Simulation summary

| formula | space group | theory | near-Fermi-level density of states (DOS, window half-width ≈ 0.2 eV) [states/eV per atom] | average electron speed at the Fermi level [10⁵ m/s] |
|---|---|---|---|---|
| PtPdGe | I-4m2 | DFT-LDA | 0.276 | 9.755 |
| Hg2SeTe | #166 | r2SCAN meta-GGA | 0.573 | 5.800 |